First-principles data

According to r2SCAN shifted to the HSE06 gap, YBiO2S (P21/m) has a static index of refraction (electronic only) of 2.41, an ε$_∞$ of 5.83, a real part of the complex refractive index at 589 nm of 2.54, an optical birefringence (λ → ∞) of 0.130, a birefringence at 589 nm of 0.160 and a reciprocal dispersive power of 15. According to r2SCAN+U+rVV10 shifted to the HSE06 gap, MnZrF$_6$·5H$_2$O (C2, monoclinic) has a static index of refraction (electronic only) of 1.50, an ε$_∞$ of 2.24, a real part of the complex refractive index at 589 nm of 1.50, an optical birefringence (λ → ∞) of 0.025, a birefringence at 589 nm of 0.026 and a reciprocal dispersive power of 77. According to r2SCAN shifted to the HSE06 gap, PtIn$_6$Ge$_2$O$_9$ (Fm-3m, cubic) has a static index of refraction (electronic only) of 2.47, an ε$_∞$ of 6.12, a real part of the complex refractive index at 589 nm of 2.71, a direct absorption onset at α = 1 μm⁻¹ of 2.65 eV, a computed absorption onset relative to the band gap of 0.10 eV and a direct absorption onset at α = 10 μm⁻¹ of 2.95 eV. At the r2SCAN shifted to the HSE06 gap level, Sr$_2$IrTaO$_6$ (Fm-3m, cubic) shows a static index of refraction (electronic only) of 2.23, an ε$_∞$ of 4.97, a real part of the complex refractive index at 589 nm of 2.31, a reciprocal dispersive power of 22, a direct absorption onset at α = 1 μm⁻¹ of 4.29 eV and a computed absorption onset relative to the band gap of 0.81 eV.